Calculated properties

orthorhombic perovskite lanthanum gallate by r2SCAN meta-GGA -> E above hull 0.0 meV atom⁻¹, cohesive energy 6.02 eV atom⁻¹, ρ_calc 7.21 g/cm^3 [measured: density 7.208 g/cm³ (perovskite, from unit-cell volume)]